First-principles data

Ag₂HfS₃ (P31m, #157), Cl at the S position; the study of a defect (r2SCAN+rVV10, against HSE06's band edges); defect formation energy at mid-gap under the most favorable growth conditions: 0.33 eV